At the DFT (r2SCAN) level, Ni at the Σ5 CSL twist boundary on the (001) plane of fcc Rh (substituting for Rh, 1.38 solute atoms per nm²) (remark: the functionals differ on the solute's moment) shows a magnetic moment of the Ni solute of 0.70 μB.

According to HSE06 on r2SCAN geometries, Zn2SnO4 (P4122) with 12.5% W substitution for Sn (1.5×10²¹ cm⁻³) (periodic array of neutral dopants, at the undoped r2SCAN lattice, no spin-orbit coupling) (remark: not checked against measurements) has a calculated mean energy of the majority-spin impurity band in the gap (above the valence band edge) of 2.98 eV, a calculated bottom of the majority-spin impurity band in the gap (above the valence band edge) of 2.86 eV, a calculated top of the majority-spin impurity band in the gap (above the valence band edge) of 3.10 eV, a filling of the majority-spin impurity band in the gap of 100 %, a share on W of the majority-spin impurity band in the gap of 74 % and a share on W's neighbors of the majority-spin impurity band in the gap of 15 %.

According to r2SCAN+rVV10, a surface Mo atom (bonded to O and 10 Mo, and to Cl of the adsorbate; 1.1 Å below the adsorbate-free surface's top heavy atom; one of 2 alike) beside the adsorbed product of the step MoO2Cl2 → MoO2Cl* + Cl* on Mo(110) slab with a p(2×1) array of O adatoms in threefold-coordinated hollows (½ monolayer) (coverage 0.89 per nm²) (remark: the product may have lower forms) has a bond length Mo-O of 2.08 Å, a shortest bond length Mo-Mo of 2.62 Å, a longest bond length Mo-Mo of 3.20 Å and a bond length Mo-Cl (to the adsorbate) of 2.64 Å.

According to RPBE on r2SCAN geometries, Be at the Co position in CoSi2 (#225) (rich limits set by the pure elements or spontaneous vacancies, ignoring other compounds) (remark: not checked against measurements) has a solution energy (Co-rich, Be from bulk Be) of 1.31 eV and a solution energy (Si-rich, Be from bulk Be) of 0.07 eV.

According to DFT (r2SCAN), an O–S defect pair (O_N–S_N) in wurtzite AlN (#186) (in its lowest form at each charge) (remark: not checked against measurements) has a relaxation volume (charge 0) of 17.0 Å³, a slope of the formation energy with tensile biaxial strain in the (001) plane (charge 0) of -302 meV/%, a slope of the formation energy with tensile strain under uniaxial stress along [100] (charge 0, minimum over orientations) of -163 meV/% and a slope of the formation energy with tensile strain under uniaxial stress along [100] (charge 0, maximum over orientations) of -63 meV/%.

At the hybrid DFT (HSE06) level, a Cu–Sn defect pair (Cu_Zn–Sn_Zn) in wurtzite ZnO (charge +2, spin 1/2, about C1 symmetry, nucleus: O with 1 Cu at 1.90 Å and 3 Zn at 1.97 to 2.00 Å, 1.9 Å from the atom with the most spin) shows a net p spin on the atom (in its PAW sphere) of 0.045 electrons.

At the LAK on r2SCAN geometries level, a Ga atom (bonded to 4 O; 3.43 Å from the defect) at an O vacancy holding one H (charge -1; as H on metal; the missing O was bonded to 3 Ga; nearest metals Ga at 1.6 Å, Ga at 1.7 Å, Ga at 2.2 Å, Zn at 3.3 Å and Ga at 3.5 Å) in Ga-Zn-O in the amorphous phase (Ga:Zn at. ratio 2:1) (remark: such values missed their lab check; a learned potential made the glass; metals trap two of the electrons) shows a quadrupole coupling C_Q of ⁷¹Ga of 20.0 MHz.

At the rev-vdW-DF2 level, SnSSe/SnSe2 heterobilayer (top/bottom) in AbC/BaC stacking, upper layer Se-Sn-S bottom to top (sites lettered from the bottom, anions in capitals, strained to a common lattice) (remark: not checked against measurements; sensitive to the choice of valence shells) shows an energy relative to AbC AcB stacking of 7.41 meV per unit cell and an interlayer spacing between the facing atomic planes of 2.960 Å.

According to G0W0@ωB97X-D3(BJ)//ωB97X-D3(BJ), gaseous [InF3]2 (name: indium trifluoride dimer) (remark: not checked against measurements) has a binding energy of occupied level 2 (counted from the highest, with levels of like energy grouped) of 15.0 eV, a binding energy of occupied level 3 (counted from the highest, with levels of like energy grouped) of 15.3 eV, a binding energy of occupied level 4 (counted from the highest, with levels of like energy grouped) of 15.6 eV, a binding energy of occupied level 5 (counted from the highest, with levels of like energy grouped) of 15.9 eV, a binding energy of occupied level 6 (counted from the highest, with levels of like energy grouped) of 16.0 eV and a binding energy of occupied level 7 (counted from the highest, with levels of like energy grouped) of 16.3 eV.

According to HSE06 on r2SCAN geometries, a Ga atom (with a share of the trapped electrons; neighbours O at 1.86, 1.87 and 1.93 Å; nearest metal Ga at 2.47 Å; 1.64 Å from the defect) at an O vacancy holding one H (charge -1; as H on metal; the missing O was bonded to 1 In, 2 Ga and 1 Zn; nearest metals Ga at 1.6 Å, Ga at 1.8 Å, Zn at 2.5 Å, In at 2.8 Å and Ga at 3.3 Å) in amorphous In-Ga-Zn oxide (In:Ga:Zn = 2:3:1) (remark: such values missed their lab check; a learned potential made the glass; metals trap two of the electrons, and in HSE06 such forms are almost never as stable as charge +1) has a quadrupole coupling C_Q of ⁷¹Ga of 28.8 MHz and a field-gradient asymmetry η of 0.18.

According to DFT (PBEsol), the band of the umbrella of CH3 bonded to C (6 modes per cell) at the reacting site after the step O-H* + Hf(OiPr)4 → O-Hf(OiPr)3* + iPrOH on α-cristobalite SiO2(101) surface with 4.9 single silanol groups per nm² (1.6 nm² cell) (remark: not checked against measurements; another conformer than in r2SCAN+rVV10; the product may have lower forms) has an infrared intensity (per cell, field normal to the surface) of 22 km/mol.

According to DFT (PBEsol), the SnS-type GeTe monolayer (uniform polarization reversal at fixed lattice) (remark: not checked against measurements) has a switching barrier of 6.54 meV per 4-atom cell.

According to DFT (r2SCAN), Cr at the Ti position in anatase TiO2 (#141) (net spin 2 μB at charge 0 and 3 μB at charge -1) (remark: the carrier changes its orbital on the way; such barriers missed their lab check, and real ones can be far lower) has a Marcus capture barrier (electron capture at charge 0) of 0.01 eV.

According to ωB97M-V/C-PCM//B3LYP-D4, the aqueous cleavage of the Si-O bond of Si-OH at a corner of the cube Si8O12, whose other corners bear H (a cluster model of SiO2) by HF2⁻ (3 further explicit waters, etchant at 1 mol/L, associative path) (remark: this method missed its lab check; the change with temperature is unreliable) has a log10 of the Eyring rate per bond in s⁻¹ (80 °C, 1 mol/L of etchant) of 1.3.

At the rev-vdW-DF2 level, Ti(N(CH3)2)2Cl2 adsorbed on Si-terminated C54-TiSi2(111) precovered with 8.8 Si per nm² (1.82 nm² cell) (remark: this method missed its lab check on clean surfaces; the search may have missed a lower arrangement of the layer) shows an adsorption energy (negative if bound) of -0.85 eV.

At the r2SCAN molecular dynamics level, the recoil ejection of H from the surface of amino-functionalized m-HfO2(001) with bridging NH2 at 3.8 per nm² and bridging OH at 3.8 per nm² (kick along the outward normal to the H atom, which has 1 H-N bond to the surface and is outermost, 1.06 nm² cell at 0 K, one trajectory after a recoil of 5.673 eV) shows a magnetic moment within the H's atomic spheres (at 1.75 fs) of 0.00 μB, a magnetic moment within the H's atomic spheres (at 4.16 fs) of 0.23 μB, a magnetic moment within the H's atomic spheres (at 7.81 fs) of 0.34 μB, a magnetic moment within the H's atomic spheres (at 13.73 fs) of 0.37 μB, a magnetic moment within the H's atomic spheres (at 20.73 fs) of 0.38 μB and a magnetic moment within the H's atomic spheres (at 28.01 fs) of 0.38 μB.

At the hybrid DFT (HSE06) level, Rh at the Ga position in cubic GaAs (net spin 0 μB at charge +2 and 1 μB at charge +1) (remark: one charge would lose its carrier to a band; such barriers missed their lab check, and real ones can be far lower) shows a Marcus capture barrier (electron capture at charge +2) of 2.35 eV, a classical capture barrier from the configuration-coordinate curves (hole capture at charge +1) of 0.04 eV and a Marcus capture barrier (hole capture at charge +1) of 0.04 eV.

According to PBEsol on r2SCAN geometries, vacancy-mediated La diffusion in Mo3Al (#223) (on Mo's site, paired with a vacancy of Mo, rich limits set by the pure elements or spontaneous vacancies, ignoring other compounds) (remark: the same calculation in r2SCAN missed its lab check; diffusion in real samples may be far faster) has an activation energy of diffusion with equilibrium vacancies (Mo-rich) of 5.71 eV and an activation energy of diffusion with equilibrium vacancies (Al-rich) of 5.39 eV.

According to HSE06 on r2SCAN geometries, InAlP2 (P-4m2) with Si on 6.25% of the Al sites (6.8×10²⁰ cm⁻³) (ordered alloy, periodic array of neutral dopants, at the undoped r2SCAN lattice, no spin-orbit coupling) (remark: not checked against measurements) has a band velocity relative to the undoped band's (corrected for the array's band folding, at the Fermi surface) of 0.95, a spectral weight kept by the unfolded band (at the Fermi surface) of 86 %, a share of the band on Si (at the Fermi surface) of 5.9 % and a share of the band on the replaced atom before doping (at the Fermi surface) of 1.3 %.

According to r2SCAN+rVV10, a reorganized form of the bare monoclinic ZrO2 (001) facet after HCl adsorption to a coverage of 8.4 nm⁻² (1.07 nm² cell) (remark: a rebuilt layer, which a real surface needn't reach; from a provisional projection) has a mean ICOHP of the intact back bonds to O before the modification (surface Zr bonded to 2 Cl of the added atoms) of -4.93 eV and a mean ICOHP of the intact back bonds to O after the modification (surface Zr bonded to 2 Cl of the added atoms) of -4.27 eV.

At the DD-PBE0 + transition-state theory with r2SCAN prefactors level, a-In-Hf-O (In:Hf = 5:1) containing an H_i defect (155-atom sample no. 3) (remark: a learned potential made the glass; the activation energy is too high, to judge by measurements on In-Ga-Zn oxides) shows a log10 of the defect's diffusivity in cm²/s (charge +1, at 100 °C) of -16.9, a log10 of the defect's diffusivity in cm²/s (charge +1, at 200 °C) of -13.7, a log10 of the defect's diffusivity in cm²/s (charge +1, at 300 °C) of -11.5 and a log10 of the defect's diffusivity in cm²/s (charge +1, at 400 °C) of -10.0.

At the LDA + Kubo-Greenwood on PBEsol geometries level, structurally amorphous Ta72Si18N10 (melt-quenched, atoms at rest) (remark: the same calculation in r2SCAN missed its lab check on glasses; quenched so fast that a real film may be bonded otherwise; a learned potential made the glass) shows a residual resistivity of 172 μΩ cm.

At the r2SCAN+rVV10 level, a C atom (bonded to H and 2 C; one of 3 alike) of intact adsorbed pyridine on clean InP(110) surface (coverage 0.68 per nm²) shows a bond length C-H of 1.08 Å, a shortest bond length C-C of 1.38 Å, a longest bond length C-C of 1.39 Å and a height above the adsorbate-free surface's top heavy atom of 3.1 Å.

At the RPBE//r2SCAN+rVV10 level, the reaction O-H* + WF6 → O-WF5* + HF (first ligand exchange) on hydroxylated bixbyite In2O3(111) with 3.4×10¹⁴ cm⁻² bridging OH groups (1.78 nm² cell) (remark: not checked against measurements; other bonds change too) shows an adsorption energy before reaction (negative if bound) of -0.27 eV, a reaction energy (from the separated reactants to the separated products) of -0.25 eV, a reaction energy (from the separated reactants to the adsorbed products, before desorption) of -0.79 eV and a desorption energy of the gaseous product of 0.54 eV.